{"formula": "TiO(CH3CH(CH3)O) surface species on N/Ti-terminated TiN(100)", "xc": "rev-vdW-DF2", "remark": "this method missed its lab check", "formation energy ΔE_f with respect to solid titanium and gaseous CH4, H2O and H2 [eV]": -1.28}
{"formula": "amorphous Al2O3 with no adsorbates or capping groups", "case": "etch step *AlCl + HCl(g) → *AlCl-Cl + H (on 1 Cl) (HCl splitting its H-Cl bond; once the site has reacted with 1 HCl), site Al initially bonded to O (1.71 Å), O (1.79 Å), O (1.82 Å) and Cl (2.11 Å), 1.11 nm² cell", "xc": "HSE06-D3(BJ)//r²SCAN+rVV10", "remark": "one patch of a glass that a learned potential made", "computed electronic band gap of the thin slab prior to the step, with surface states included [eV]": 5.37, "highest occupied level of the slab relative to the vacuum level before reaction [eV]": -8.25, "lowest unoccupied orbital energy of the initial slab on the absolute vacuum scale [eV]": -2.89, "computed electronic gap of the thin slab model at the TS geometry, counting surface states [eV]": 5.35}
{"formula": "pristine (111) facet of Pt", "case": "ordered monolayer of the thiol C11H24OS (R-SH → RS* + ½ H2, R = 11-hydroxyundecyl), 4.28 molecules per square nanometre, with 2 in the computational cell", "xc": "BEEF-vdW on rev-vdW-DF2 geometries", "remark": "not checked against measurements", "average reaction energy per adsorbate (uncoated surface and gas as reference, negative = favourable) [eV]": -1.88, "work function of the surface without the monolayer [eV]": 5.92}
{"formula": "4H-silicon carbide", "sg": "P63mc", "case": "Sc(Si)-Si(C) complex, most favourable atomic arrangement for each defect charge", "xc": "HSE", "remark": "a charge isn't stable at this strain; not checked against measurements", "ΔE_form at ε_vol = -1.5% (hydrostatic), q = +1, E_F at VBM [meV]": 384, "ΔE_form at ε_vol = +1.5% (hydrostatic), q = +1, E_F at VBM [meV]": -382, "E_form(ε_biax = +2%) − E_form(ε_biax = 0), (001) plane, q = +1, E_F = E_V [meV]": -722, "change in defect formation energy at +1% strain under uniaxial stress along [100] for charge state +1, most favorable orientation, Fermi level at the VBM [meV]": -243}
{"formula": "clean InP(110)", "case": "recoil ejection of P from the surface, P atom 0.01 Å below the topmost atom, with 3 P-In bonds to the surface, 6.791 eV recoil along the outward surface normal, 1.47 nm² cell, 0 K, single trajectory", "xc": "r²SCAN molecular dynamics", "PE gain (t = 100.95 fs) [eV]": 5.24}
{"formula": "gas-phase dissociative electron attachment e⁻ + CrO2(NMe2)2 → CrO(NMe2)2 + O⁻", "xc": "ωB97M-V//ωB97X-D3(BJ)", "remark": "not checked against measurements; the double hybrid and the other functionals disagree", "thermochemical threshold E_th(0 K) [eV]": 3.08}
{"formula": "oxygen vacancy after N addition in the near-interface region of Al2O3 (amorphous) on In2O3(001) (bixbyite)", "case": "depth into In2O3 (bixbyite) from interface 1: 7.3 Å", "xc": "r²SCAN", "remark": "one site in one model; shallow levels aren't counted; the defect moves or rebonds away from this site; a more oxidized form may be more stable", "energetically favoured defect charge with the Fermi level at the VB edge of bixbyite-type In2O3 [e]": 5}
{"formula": "ZrO2", "sg": "P42/nmc", "case": "Nb on Zr's site", "xc": "DD-RSH-CAM", "remark": "this charge state isn't settled", "Nb–O nearest-neighbour bond length for charge -3 [angstrom]": 2.11, "displacement of Nb from the lattice site in charge state -3 [angstrom]": 0.48}
{"formula": "In-Ga-Zn oxide (amorphous, 3:2:1 metal atomic ratio)", "case": "In atom (bonded to 5 O at 2.07 to 2.32 Å), defect-free, melt-quenched sample 6", "xc": "r²SCAN", "remark": "such values missed their lab check, which had only other elements; a learned potential made the glass", "¹¹⁵In C_Q [MHz]": 268, "asymmetry parameter of the nuclear quadrupole interaction": 0.56}
{"formula": "low-density a-InGaZnO4 (ρ = 5.24 g/cm³)", "case": "In atom (bonded to 5 O; 2.65 Å from the defect) at an O vacancy with one H 2.8 Å away (charge -1; as H on metal; the missing O was bonded to 2 Ga and 2 Zn; the metals nearest to the vacant site are Ga at 1.5 Å, Ga at 1.6 Å, Zn at 2.5 Å, Zn at 2.8 Å and Ga at 3.6 Å)", "xc": "r²SCAN", "remark": "such values missed their lab check, which had only other elements; a learned potential made the glass; metals trap two of the electrons, and in HSE06 such forms are almost never as stable as charge +1", "¹¹⁵In C_Q [MHz]": 220, "asymmetry parameter of the nuclear quadrupole interaction": 0.59}
{"formula": "hexagonal lanthana", "sg": "P-3m1", "case": "N(O)-V(La) complex, charge -3, spin 1/2, on the O site with 6 La at a mean 2.73 Å, about C1 symmetry, nucleus: La with 6 O at 2.37 to 2.78 Å and 1 N at 2.42 Å, 2.42 Å from the atom with the most spin", "xc": "r²SCAN on HSE06 geometries", "remark": "the isotropic part lacks core polarization", "isotropic HFCC for lanthanum-139 [MHz]": 296, "¹³⁹La dipolar hyperfine term A_dip (A∥ = A_iso + 2A_dip) [MHz]": 67.8}
{"formula": "aqueous conversion of [In(C2H3N3)2(OH)(H2O)3]²⁺ (octahedral, singlet, ligand bound by 2 ring N, protonated at ring N ×2) to [In(C2H3N3)2(OH)(H2O)4]²⁺ (pentagonal bipyramidal, singlet, ligand bound by 2 ring N, protonated at ring N ×2)", "case": "balanced by liquid water; ligand, in any protonation state: 1,2,4-triazole", "xc": "PBE0-D3(BJ)/SMD//B3LYP-D4 with no outer waters", "remark": "not checked against measurements", "change in standard Gibbs free energy at 25 °C [kJ/mol]": 10.8}
{"formula": "baddeleyite-type hafnia", "case": "Ca(Hf)-W(Hf) complex, most favourable atomic arrangement for each defect charge", "xc": "r²SCAN", "remark": "the supercell may bias an open shell's anisotropy; not checked against measurements", "strain derivative of the defect formation energy, dE_f/dε, for biaxial tension in the (001) plane, q = -2, E_F at the VBM [meV/%]": -155, "first derivative of the defect formation energy with respect to tensile strain, [100] uniaxial stress, q = -2, Fermi level pinned at the top of the valence band [meV/%]": -123}
{"formula": "(101)-oriented alpha-cristobalite SiO2 with 4.9 Q3 Si-OH surface sites per nm²", "case": "band of the Si-O stretch of O bonded to Si and Zn (one mode per cell) at the reacting site after the step Zn-O-H* + Hf(NMe2)4 → Zn-O-Hf(NMe2)3* + HNMe2 (earlier: ZnMe2 binds at O-H and loses Me as CH4, then H2O replaces the grafted group's Me with OH, releasing CH4), simulation cell of 1.6 nm²", "xc": "rev-vdW-DF2", "remark": "not checked against measurements; the product may have lower forms", "out-of-plane IR intensity per cell [km/mol]": 210}
{"formula": "clean C54-TiSi2(001)", "case": "reacted MoOCl4 (split into Cl2Mo (on Si and Ti), O (on Si and Ti) and 2 × Cl (on Ti)), adsorbed at a surface density of 0.64 × 10¹⁴ per cm²", "xc": "r²SCAN on r²SCAN+rVV10 geometries", "remark": "the thin slab distorts; the surface is metastable, as it has a lower form; other products may be lower", "surface work function in the presence of the adsorbate [eV]": 4.67}
{"formula": "amorphous ternary oxide containing indium and zinc in a mole ratio of 1 to 2", "case": "In atom (bonded to 6 O; 3.97 Å from the defect) at an O vacancy holding one H (charge +1; as H on metal; the missing O was bonded to 1 In and 3 Zn; nearest metals Zn at 1.9 Å, Zn at 2.0 Å, In at 2.3 Å, Zn at 2.6 Å and Zn at 3.4 Å)", "xc": "HSE06 on r²SCAN geometries", "remark": "such values missed their lab check, which had only other elements; a learned potential made the glass", "¹¹⁵In C_Q [MHz]": -132}